DFT results

We ran TPSS on BaO3Pd (P6_3/mmc) and found that its formation energy is -1.5 eV/atom.
When Ca2Si3O8 (C2/m) is calculated with SevenNet-l3i5 (machine-learned potential), the formation energy is -2.8 eV/atom.
When Ge4Ni7Pt (P-3m1) is calculated with r2SCAN+rVV10, the formation energy is -0.3 eV/atom.
When Cr8Mo (I4/mmm) is calculated with DFT-PBEsol, the formation energy is 0.0 eV/atom.
When RuTa (P4/nmm) is calculated with PET-OMat-S (machine-learned potential), the formation energy is -0.2 eV/atom.
When Cl4Cs2I2Ta (I4/mmm) is calculated with r2SCAN+SOC, the formation energy is -1.7 eV/atom.
When Sn6Ge5Si (P3m1) is calculated with rSCAN (remark: doubtful: it includes the strain energy of another functional's geometry), the formation energy is 0.1 eV/atom.
When CePtZn2 (Cmcm) is calculated with PET-OMat-S (machine-learned potential), the formation energy is -0.7 eV/atom.
When Ni2Si2V (I4/mmm) is calculated with DFT (LDA) (remark: doubtful: it includes the strain energy of another functional's geometry), the formation energy is -0.4 eV/atom.
When GaSiP (R3m) is calculated with OFR2, the formation energy is -0.3 eV/atom.
When BaGaO6Ti2 (Cm) is calculated with DFT-PBEsol, the formation energy is -2.7 eV/atom.
When C6H11NO5 (P1) is calculated with DFT (LDA) (remark: doubtful: it includes the strain energy of another functional's geometry), the formation energy is -0.7 eV/atom.